[r2SCAN+rVV10] phosphosilicate glass with one P to eight Si (modelled as Si32P4O74), reaction P-O + HBr → P-Br + H-O of one molecule with one P-O bond, at one 1.55 Å bond picked as typical, with the attacked P bonded to 4 O, and the leaving O to 1 P and 1 Si at an angle of 152° to the bond, in the product (remark: the glass is a bond-switching model): distance between the attacked P and the leaving O = 3.27 Å, interatomic distance from the attacked P center to the Br of the reacting molecule = 2.12 Å, internuclear distance r from the transferred H to the Br of the attacking molecule = 2.94 Å, leaving O–transferred H separation = 0.99 Å